| compound | space group | case | method | remark | result |
|---|---|---|---|---|---|
| TiV<sub>4</sub>Cr intermetallic | C2/m | neutral C in an interstitial position, 24-atom simulation cell, with respect to the elemental phases | HSE06 | doubtful: it includes the strain energy of another functional's geometry | energy of formation -2.0 eV |
| TiTaIr<sub>2</sub> intermetallic | P4/mmm | (110) facet, film 4.1 angstroms in thickness | r2SCAN+SOC | - | electron work function 4.4 eV |
| lanthanum iron cobalt boride LaFeCoB<sub>2</sub> | I-4m2 | (100) facet, film 5.4 angstroms in thickness | r2SCAN+rVV10 | - | surface energy γ 2.7 J/m^2 |
| IrCo2Al3 | P4/mmm | neutral Al-on-Co antisite, 24-atom cell | HSE12 | - | density of states N(E) averaged over approximately E<sub>F</sub> ± 0.4 eV 0.147 states/eV per atom; spin polarisation in the vicinity of the Fermi level 0.36 %; net spin magnetization integrated over the cell 6.83 μ_B; maximum local spin moment 1.481 μ_B |
| Hf2NbAg | P4/mmm | - | r²SCAN | - | density of states N(E) averaged over approximately E<sub>F</sub> ± 0.4 eV 0.969 states/eV per atom |
| ordered Hf<sub>0.75</sub>Zr<sub>0.25</sub>Se<sub>0.75</sub>Te<sub>1.25</sub> | P3m1 | neutral Se vacancy defect (site 1 of 3), 48-atom simulation cell, with respect to the elemental phases | rVV10 | - | energy of formation 4.0 eV |
| Sc<sub>2</sub>SiSe | R-3m | - | r2SCAN+SOC | - | calculated bandgap energy 0.0 eV |
| Heusler ScCu2Ga | Fm-3m | (110) surface, 10.8 Å film | r2SCAN+SOC | - | electron work function 4.0 eV |
| Cs2CaCl2I2 | I4/mmm | (100) surface, 8.1 Å film | r2SCAN+D4 | - | calculated bandgap energy 4.3 eV |
| LaAu2ZnAl2 | C2/m | Ni substituting for Au, 1 in 8 | r²SCAN | - | density of states N(E) averaged over approximately E<sub>F</sub> ± 0.4 eV 0.468 states/eV per atom |
| Ba4Sr4Ca5 | P-1 | neutral Ca-on-Ba antisite, 26-atom cell | HSE06 | - | density of states N(E) averaged over approximately E<sub>F</sub> ± 0.4 eV 1.093 states/eV per atom |
| Rh<sub>3</sub>Ga intermetallic | - | slab model of the (111) surface, thickness ≈ 13 Å, Al substituted for the outermost Ga | PBEsol | - | density of states N(E) averaged over approximately E<sub>F</sub> ± 0.2 eV 1.276 states/eV per atom |
| Fe5PtPdNi3 | Amm2 | - | PBEsol | - | formation energy per atom -0.1 eV atom⁻¹ |
| Si<sub>3</sub>Ge<sub>2</sub>Sn(010) slab | Cm | 4.0 Å film with H-terminated surfaces | sX-LDA | - | CBM depth below vacuum 3.0 eV |
| Rh7Pt | Fm-3m | Pd substituting for Pt, 1 in 4 | r²SCAN | - | a-axis length 7.633 Å; mean distance between the dopant and its 12 nearest neighbours 2.704 Å; relative change in volume per atom -0.105 % |
| Zn<sub>7</sub>S<sub>4</sub>Se<sub>3</sub> | Cm | neutral S vacancy defect (site 1 of 4), 28-atom host supercell | DD-RSH-CAM | - | calculated widest DOS gap near the Fermi level E<sub>F</sub> 3.015 eV; calculated gap between the highest occupied and lowest unoccupied levels 3.015 eV |